LAK ΔSCF on r2SCAN geometries run on amorphous In-Ga oxide (In:Ga = 1:5), O atom (of those within 4 Å) whose 1s level changes most at an O vacancy holding one H (charge +1) (remark: not checked against measurements; a learned potential made the glass; without the cell's charged background, about 0.2 eV higher per unit of positive charge; some sites aren't minima in HSE06; some sites include a lasting rearrangement of the glass) finished: O 1s XPS binding-energy shift from the element's mean in the defect-free film (24-site average) = 0.28 eV, lowest of 24 site-resolved oxygen 1s binding-energy shifts, with the oxygen mean in the defect-free film taken as zero = -0.51 eV, O 1s core-level binding energy shift relative to the O average in the defect-free film (maximum over 24 sites) = 0.86 eV, mean shift in O 1s core-electron binding energy (ΔCEBE) across the 11 sites whose first coordination shell is 3 Ga, measured from the O average in the defect-free film = 0.27 eV, mean core-level binding-energy shift ΔEB of O 1s (10 sites bonded to 1 In and 2 Ga, zero at the O average of the defect-free film) = 0.28 eV
HSE06 ΔSCF run on o-HfO2(100) on a-Al2O3, O atom (bonded to 4 Al at 1.78 to 2.03 Å; 1.5 Å into the amorphous Al2O3 from the interface) in a stack (remark: atoms' shifts narrowly missed their lab check; one small model of the interface) finished: O 1s core-level shift with respect to the mean binding energy in the a-Al2O3 interior = -0.31 eV
PBEsol ΔSCF on HSE06+D3(BJ) geometries run on amorphous HfO2/monolayer WSe2 stack, O atom (bonded to 3 Hf at 2.07 to 2.19 Å; 4.1 Å from the defect's centre; 3.0 Å into the amorphous HfO2 from the interface) at an O vacancy (charge +2; 1.5 Å into the amorphous HfO2 from the interface) in a stack (remark: atoms' shifts narrowly missed their lab check; one small model of the interface; includes a wider rearrangement of the stack) finished: O 1s chemical shift relative to the same atom in the absence of the defect = 0.65 eV, O 1s chemical shift due to initial-state effects, relative to the same atom in the defect-free system = 0.49 eV, final-state contribution to the O 1s core-level shift relative to the same atom without the defect = 0.16 eV
LAK ΔSCF on r2SCAN geometries run on amorphous InGaZnO_x (In/Ga/Zn molar ratio 1/1/2), O atom (neighbours Ga at 1.93 Å (which has 4 O), Zn at 1.99 Å (3 O), Zn at 2.01 Å (4 O), Zn at 2.03 Å (4 O); 2.59 Å from the defect) at an O vacancy holding one H (charge -1; as H on metal; the missing O was bonded to 2 In and 2 Zn; nearest metals Zn at 1.9 Å, In at 2.1 Å, Zn at 2.7 Å, In at 3.0 Å and Ga at 3.2 Å) (remark: not checked against measurements; a learned potential made the glass; metals trap two of the electrons, and in HSE06 such forms are almost never as stable as charge +1; without the cell's charged background, about 0.2 eV higher per unit of positive charge) finished: oxygen 1s core-level binding energy minus its mean value in the film without defects = 0.90 eV
HSE06 ΔSCF run on a-HfO2/a-SiO2 stack, O atom (bonded to 1 Si at 1.61 Å and 1 Hf at 2.02 Å with an angle of 149°; 3.3 Å from the defect's centre; 0.2 Å into the amorphous SiO2 from the interface) at interstitial O (charge 0; 0.3 Å into the amorphous HfO2 from the interface) in a stack (remark: atoms' shifts narrowly missed their lab check; one small model of the interface; a lower structure may be missing; includes this model's interface dipole) finished: oxygen 1s binding energy minus its average over the interior of the amorphous HfO2 lacking the defect = 0.26 eV
PBEsol ΔSCF on HSE06 geometries run on nitrided SiO2 film on the Si(110) substrate, O atom (bonded to 2 Si at 1.62 Å with an angle of 128°; 3.1 Å from the defect's centre; 2.1 Å into the amorphous SiO2 from the interface) at an N dangling bond (backed by two Si) with O in place of the N (charge 0; 0.1 Å into the amorphous SiO2 from the interface) in a stack (remark: atoms' shifts narrowly missed their lab check; one small model of the interface) finished: O 1s chemical shift relative to the same atom in the absence of the defect = -0.27 eV, O 1s chemical shift due to initial-state effects, relative to the same atom in the defect-free system = -0.36 eV, final-state contribution to the O 1s core-level shift relative to the same atom without the defect = 0.09 eV
PBEsol ΔSCF on r2SCAN geometries run on monoclinic hafnium dioxide, Li_i-Si_Hf, charge -1, atom: O with 1 Si at 1.71 Å and 2 Hf at 2.06 to 2.12 Å, 1.7 Å from the defect (remark: such values missed their lab check) finished: oxygen 1s core-electron binding energy minus its value at the same site in the defect-free lattice = 0.36 eV, ΔEB(O 1s) relative to the perfect-crystal O site average = 0.12 eV
r2SCAN ΔSCF run on amorphous Ga2O3, O atom (neighbours Ga at 1.87 Å (which has 4 O), Ga at 1.91 Å (3 O), Ga at 1.95 Å (5 O); 3.55 Å from the defect) at an O vacancy (charge 0; the missing O was bonded to 4 Ga; nearest metals Ga at 2.0 Å, Ga at 2.1 Å, Ga at 2.3 Å, Ga at 2.3 Å and Ga at 3.1 Å) (remark: not checked against measurements; a learned potential made the glass) finished: oxygen 1s core-level binding energy minus its mean value in the film without defects = -0.28 eV
HSE06 ΔSCF on r2SCAN geometries run on amorphous indium-gallium oxide (1:1 In:Ga), O atom (neighbours In at 2.04 Å (which has 6 O), In at 2.08 Å (7 O), In at 2.10 Å (3 O); 2.97 Å from the defect) at an O vacancy with one H 2.5 Å away (charge -1; as H on metal; the missing O was bonded to 3 In; the metals nearest to the vacant site are In at 1.6 Å, In at 1.9 Å, In at 2.2 Å, Ga at 3.2 Å and In at 3.5 Å) (remark: not checked against measurements; a learned potential made the glass; metals trap two of the electrons, and in HSE06 such forms are almost never as stable as charge +1; without the cell's charged background, about 0.2 eV higher per unit of positive charge) finished: oxygen 1s core-level binding energy minus its mean value in the film without defects = -0.72 eV
HSE06 ΔSCF on r2SCAN geometries run on amorphous InGaZnO_x (In/Ga/Zn molar ratio 1/3/6), O atom (of a hydroxyl; neighbours Zn at 1.97 Å (which has 4 O), Zn at 2.07 Å (4 O), In at 2.34 Å (6 O); H at 0.993 Å; 0.99 Å from the defect) at interstitial H (charge +1; as a hydroxyl; nearest metals Zn at 2.3 Å, Zn at 2.4 Å, Zn at 2.5 Å, Zn at 2.6 Å and In at 2.8 Å) (remark: a learned potential made the glass; includes a lasting rearrangement of the glass; without the cell's charged background, about 0.2 eV higher per unit of positive charge) finished: oxygen 1s core-level binding energy minus its mean value in the film without defects = 1.30 eV
HSE06 ΔSCF on r2SCAN geometries run on amorphous gallium-zinc oxide (1:1 Ga:Zn), O atom (neighbours Ga at 1.83 Å (which has 4 O), Ga at 1.85 Å (4 O), Zn at 2.05 Å (4 O)), no defects, quench #3 (remark: not checked against measurements; a learned potential made the glass) finished: oxygen 1s core-level binding energy minus its mean value in the film without defects = -0.13 eV
HSE06 ΔSCF on r2SCAN geometries run on baddeleyite (zirconium oxide), Mg_Zr-F_O, charge -1, on the O site with 3 Zr at 2.05 to 2.16 Å, atom: O with 2 Zr at 1.98 to 2.10 Å and 1 Mg at 2.02 Å, 2.0 Å from the defect (remark: such values missed their lab check) finished: oxygen 1s core-electron binding energy minus its value at the same site in the defect-free lattice = -0.63 eV, ΔEB(O 1s) relative to the perfect-crystal O site average = -0.88 eV
r2SCAN ΔSCF run on amorphous HfO2 layer between (110)-oriented tungsten electrodes with an additional 6.2 oxygen atoms per square nanometre, added O atom (bonded to 3 W at 2.03 to 2.08 Å; 1.3 Å outside the electrode's outer plane) at interstitial O (1.3 Å outside the electrode's outer plane) in a stack (remark: atoms' shifts narrowly missed their lab check; one small model of the interface; the stack has a lower, rebuilt form; includes a wider rearrangement of the stack; the shift's zero is unsure by a few tenths of an eV) finished: EB(O 1s) − ⟨EB⟩(O 1s in defect-free amorphous HfO2, 3–5.5 Å from the metal) = -0.59 eV
LAK ΔSCF on r2SCAN geometries run on amorphous In-Ga-Zn oxide (In:Ga:Zn = 3:1:2), O atom (neighbours Ga at 1.83 Å (which has 4 O), Ga at 1.96 Å (4 O), In at 2.16 Å (4 O); 2.37 Å from the defect) at interstitial H (charge -1; as H on metal; nearest metals Ga at 1.7 Å, In at 1.9 Å, In at 2.3 Å, Zn at 3.2 Å and Ga at 3.5 Å) (remark: not checked against measurements; a learned potential made the glass; usually not the lowest form at this charge; without the cell's charged background, about 0.2 eV higher per unit of positive charge) finished: oxygen 1s core-level binding energy minus its mean value in the film without defects = 0.33 eV
HSE06 ΔSCF on r2SCAN geometries run on amorphous indium-gallium oxide (1:2 In:Ga), O atom (neighbours Ga at 1.83 Å (which has 4 O), In at 2.06 Å (5 O), In at 2.15 Å (5 O)), no defects, quench #5 (remark: not checked against measurements; a learned potential made the glass) finished: oxygen 1s core-level binding energy minus its mean value in the film without defects = 0.23 eV
LAK ΔSCF on r2SCAN geometries run on amorphous indium-zinc oxide (1:2 In:Zn), O atom (neighbours Zn at 2.00 Å (which has 4 O), In at 2.13 Å (5 O), In at 2.19 Å (6 O), In at 2.20 Å (5 O)), no defects, quench #4 (remark: not checked against measurements; a learned potential made the glass) finished: oxygen 1s core-level binding energy minus its mean value in the film without defects = 0.21 eV
HSE06 ΔSCF on r2SCAN geometries run on corundum (aluminium oxide), Va_O-La_Al, charge +2, atom: O with 4 Al at 1.85 to 2.16 Å and 1 La at 2.80 Å, 2.6 Å from the defect (remark: such values missed their lab check) finished: O 1s binding energy shift with respect to the pristine bulk = 0.66 eV
PBEsol ΔSCF on HSE06 geometries run on a-SiO2/a-InGaZnO4 stack, O atom (bonded to 2 Zn at 1.94 to 2.06 Å, 1 Ga at 1.97 Å and 1 In at 2.14 Å; 2.8 Å from the defect's centre; 3.4 Å into the amorphous InGaZnO4 from the interface) at an O vacancy with added N (charge -1; 0.9 Å into the amorphous InGaZnO4 from the interface) in a stack (remark: atoms' shifts narrowly missed their lab check; one small model of the interface) finished: O 1s chemical shift relative to the same atom in the absence of the defect = -0.51 eV, O 1s chemical shift due to initial-state effects, relative to the same atom in the defect-free system = -0.48 eV, final-state contribution to the O 1s core-level shift relative to the same atom without the defect = -0.03 eV
LAK ΔSCF on r2SCAN geometries run on amorphous InGaZnO_x (In/Ga/Zn molar ratio 2/3/1), O atom (neighbours Ga at 1.84 Å (which has 4 O), Ga at 2.06 Å (5 O), In at 2.08 Å (4 O)), no defects, quench #7 (remark: not checked against measurements; a learned potential made the glass) finished: oxygen 1s core-level binding energy minus its mean value in the film without defects = -0.07 eV
r2SCAN ΔSCF on HSE06 geometries run on GaN/SiO2 heterostructure formed on the polar surfaces of GaN, O atom (bonded to 2 Si at 1.56 to 1.66 Å with an angle of 168°; 2.4 Å from the defect's centre; 3.2 Å into the amorphous SiO2 from the interface at the Ga face (0001) of GaN) at an O vacancy (charge +2; 2.5 Å into the amorphous SiO2 from the interface at the Ga face (0001) of GaN) in a stack (remark: atoms' shifts narrowly missed their lab check; one small model of the interface; a bond of the stack has broken; this charge may be bound only by the small cell) finished: oxygen 1s binding energy minus its average over the interior of the amorphous SiO2 lacking the defect = 2.07 eV
r2SCAN ΔSCF on HSE06 geometries run on a-ZrO2/a-Al2O3 stack, O atom (bonded to 3 Zr at 2.03 to 2.19 Å; 2.3 Å from the defect's centre; 1.5 Å into the amorphous ZrO2 from the interface) at an O vacancy (charge 0; 0.1 Å into the amorphous Al2O3 from the interface) in a stack (remark: atoms' shifts narrowly missed their lab check; one small model of the interface) finished: O 1s chemical shift relative to the same atom in the absence of the defect = 0.15 eV
r2SCAN ΔSCF run on amorphous InGaZnO_x (In/Ga/Zn molar ratio 2/1/3), O atom (neighbours Zn at 1.90 Å (which has 4 O), In at 2.08 Å (5 O), In at 2.15 Å (6 O), In at 2.28 Å (6 O)), no defects, quench #3 (remark: not checked against measurements; a learned potential made the glass) finished: oxygen 1s core-level binding energy minus its mean value in the film without defects = -0.04 eV
PBEsol ΔSCF on r2SCAN geometries run on tetragonal zirconium orthosilicate (I4_1/amd), F_O-Al_Si, charge 0, atom: O with 1 Al at 1.70 Å and 2 Zr at 2.05 to 2.22 Å, 1.7 Å from the defect (remark: such values missed their lab check) finished: O 1s binding energy shift with respect to the pristine bulk = -0.70 eV
PBEsol ΔSCF on HSE06 geometries run on Al2O3/Al0.25Ga0.75N(0001), O atom (bonded to 2 Al at 1.82 to 1.86 Å and 1 Ga at 2.06 Å; 2.8 Å from the defect's centre; 0.8 Å into the amorphous Al2O3 from the interface at the Ga face (0001) of Al0.25Ga0.75N) at an N vacancy with added F (charge 0; 0.6 Å into the Al0.25Ga0.75N from the interface at the Ga face (0001) of Al0.25Ga0.75N) in a stack (remark: atoms' shifts narrowly missed their lab check; one small model of the interface; the glass has partly ordered) finished: oxygen 1s binding energy minus its average over the interior of the amorphous Al2O3 lacking the defect = -0.26 eV, O 1s initial-state shift with respect to the average binding energy in the interior of the amorphous Al2O3 without the defect = 0.39 eV, total minus initial-state O 1s BE shift, both measured from the mean line inside the amorphous Al2O3 with the defect absent = -0.65 eV
LAK ΔSCF on r2SCAN geometries run on amorphous InGaZnO_x (In/Ga/Zn molar ratio 5/1/3), O atom (neighbours Ga at 1.81 Å (which has 3 O), Zn at 1.97 Å (4 O), In at 2.09 Å (6 O); 1.98 Å from the defect) at an O vacancy holding one H (charge -1; as H on metal; the missing O was bonded to 1 In, 1 Ga and 1 Zn; nearest metals Zn at 1.5 Å, In at 2.1 Å, Ga at 2.5 Å, Zn at 3.3 Å and Zn at 3.4 Å) (remark: not checked against measurements; a learned potential made the glass; it may ionize in a larger cell; metals trap two of the electrons, and in HSE06 such forms are almost never as stable as charge +1; without the cell's charged background, about 0.2 eV higher per unit of positive charge) finished: oxygen 1s core-level binding energy minus its mean value in the film without defects = -0.96 eV
PBEsol ΔSCF on r2SCAN geometries run on amorphous Al2O3 layer between (110)-oriented molybdenum electrodes with an additional 6.2 oxygen atoms per square nanometre, O atom (bonded to 3 Mo at 2.07 to 2.18 Å; 3.3 Å from the defect's centre; 1.3 Å outside the electrode's outer plane) at Ti on Al's site (2.3 Å into the amorphous Al2O3 from the electrode's outer plane) in a stack (remark: atoms' shifts narrowly missed their lab check; one small model of the interface; the stack has a lower, rebuilt form; includes a wider rearrangement of the stack; atoms move off their sites) finished: O 1s chemical shift relative to the same atom in the absence of the defect = -0.37 eV, O 1s chemical shift due to initial-state effects, relative to the same atom in the defect-free system = 1.16 eV, final-state contribution to the O 1s core-level shift relative to the same atom without the defect = -1.53 eV
HSE06 ΔSCF on r2SCAN+rVV10 geometries run on α-cristobalite SiO2(101) surface with 4.9 single silanol groups per nm², O atom (in CH3AlClO3; bonded to O and C; accepting an H bond from O) of the adsorbed product of the step O-AlMeCl* + O3 → O-AlCl(CH2-OOOH)* (earlier: AlMe2Cl monomer binds at O-H and loses Me as CH4), coverage = 0.61/nm2 (remark: not checked against measurements; the product may have lower forms) finished: O 1s core-level shift (CLS) from O bonded to O in the free O3 molecule = -1.77 eV
r2SCAN ΔSCF on HSE06 geometries run on SiO2/Si0.75Ge0.25(110) stack with the Si0.75Ge0.25 coherently strained to silicon, O atom (bonded to 2 Si at 1.62 Å with an angle of 138°; 2.2 Å from the defect's centre; 1.8 Å into the amorphous SiO2 from the interface) at a Si dangling bond (backed by two O and one Si) with added Cl (charge 0; 1.8 Å into the amorphous SiO2 from the interface) in a stack (remark: atoms' shifts narrowly missed their lab check; one small model of the interface) finished: O 1s chemical shift relative to the same atom in the absence of the defect = 0.19 eV
r2SCAN ΔSCF run on amorphous indium-zinc oxide (1:1 In:Zn), O atom (neighbours Zn at 2.06 Å (which has 4 O), Zn at 2.17 Å (5 O), In at 2.22 Å (6 O), In at 2.29 Å (6 O), In at 2.29 Å (6 O)), no defects, quench #6 (remark: not checked against measurements; a learned potential made the glass) finished: oxygen 1s core-level binding energy minus its mean value in the film without defects = -0.17 eV
r2SCAN ΔSCF run on amorphous In-Ga-Zn oxide (In:Ga:Zn = 2:1:2), O atom (neighbours Zn at 1.97 Å (which has 4 O), Zn at 2.09 Å (5 O), In at 2.10 Å (5 O), In at 2.18 Å (6 O)), defect-free, quenched sample 7 (remark: not checked against measurements; a learned potential made the glass) finished: oxygen 1s core-level binding energy minus its mean value in the film without defects = -0.44 eV
r2SCAN ΔSCF on HSE06 geometries run on Al2O3/Si(001) stack, O atom (bonded to 1 P at 1.65 Å and 1 Si at 1.67 Å with an angle of 158°; bonded to the added P; 0.1 Å into the Si from the interface) at a Si dangling bond (backed by two Si and one O) with P in place of the Si (charge 0; 0.5 Å into the Si from the interface) in a stack (remark: atoms' shifts narrowly missed their lab check; one small model of the interface; includes this model's interface dipole) finished: oxygen 1s binding energy minus its average over the interior of the amorphous Al2O3 lacking the defect = -0.30 eV
HSE06 ΔSCF on r2SCAN geometries run on amorphous indium-zinc oxide (1:3 In:Zn), O atom (neighbours Zn at 1.92 Å (which has 4 O), Zn at 1.93 Å (4 O), Zn at 1.97 Å (4 O), Zn at 1.97 Å (3 O); 2.5 Å from the defect) at an O vacancy with one H 2.4 Å away (charge -1; as H on metal; the missing O was bonded to 1 In and 3 Zn; the metals nearest to the vacant site are In at 1.7 Å, Zn at 1.8 Å, Zn at 2.0 Å, Zn at 2.3 Å and In at 3.3 Å) (remark: not checked against measurements; a learned potential made the glass; it may ionize in a larger cell; metals trap two of the electrons, and in HSE06 such forms are almost never as stable as charge +1; without the cell's charged background, about 0.2 eV higher per unit of positive charge) finished: oxygen 1s core-level binding energy minus its mean value in the film without defects = -0.52 eV